MnNbF$_6$ (No. 2) | r2SCAN+U+rVV10 | heat of formation -3.13 eV per atom
BeCm$_2$TiO$_6$ (No. 148) | r2SCAN | volumetric mass density 10.08 g/cm3 | cohesion energy 6.58 eV per atom
Bi$_2$Ge$_5$Te$_8$ (No. 164) | r2SCAN+rVV10 | heat of formation -0.10 eV per atom
Ba$_2$Ni$_3$F$_{12}$ (No. 2), gap: HSE06, wavelength: 589, thickness: 500 | r2SCAN+U with independent particles and HSE06's gap, at long wavelengths | static refractive index in the independent-particle approximation 1.67 | long-wavelength birefringence in the independent-particle approximation 0.073
CsB$_6$ (No. 221) | PBE | volumetric mass density 3.99 g/cm3 | energy above the convex hull of competing phases 169 meV atom⁻¹ | cohesion energy 5.29 eV per atom | density of states at the Fermi level 0.27 per eV per atom
cubic strontium metagermanate | AFQMC on cohesion (against r2SCAN+rVV10) | cohesive energy correction ΔE$_{coh}$ from AFQMC -0.17 eV per atom
lithium osmate (LiOsO$_3$) (No. 204) | r2SCAN | volumetric mass density 8.12 g/cm3 | energy above the convex hull of competing phases 53 meV atom⁻¹ | cohesion energy 5.11 eV per atom
TlFe2F7 (P21) | r2SCAN+U | magnetization M 0.00 μB/atom
EuPdGa$_2$ (No. 63) | r2SCAN | atomic volume 20.3 Å^3/atom
LiCrF$_4$ (No. 109) | r2SCAN+U | volumetric mass density 3.58 g/cm3 | energy above the convex hull of competing phases -6 meV atom⁻¹
yttrium trichloride (YCl$_3$) (No. 12) | r2SCAN+D4 | heat of formation -2.67 eV per atom; vs lab value: formation enthalpy -982 kJ/mol (298 K)
CrMnAs (No. 166) | r2SCAN | magnetization M 0.00 μB/atom
Li2BaHfSi2O8 (C2/m) | HSE06 | calculated minimum direct band gap 5.99 eV | volumetric mass density 4.72 g/cm3 | energy above the convex hull of competing phases 77 meV atom⁻¹
KLuTe$_2$ (No. 164) | HSE06 | calculated band gap 2.14 eV
Mn3F8 (P-1) | r2SCAN+U | volumetric mass density 3.56 g/cm3 | energy above the convex hull of competing phases 15 meV atom⁻¹
Li2CeI6 (P-31m) | r2SCAN+rVV10 | atomic volume 36.0 Å^3/atom